Computed values

Zn4SSe3 (space group P3m1); PET-OMat-S (machine-learned potential) (remark: without LO-TO splitting); top zone-centre optical mode 299 cm⁻¹